With PBEsol, we obtain for MgIn₂GeN₄ (I4̄2m, tetragonal) a lowest optical-branch frequency at the BZ center (negative for an imaginary mode) of 138.2 cm^-1.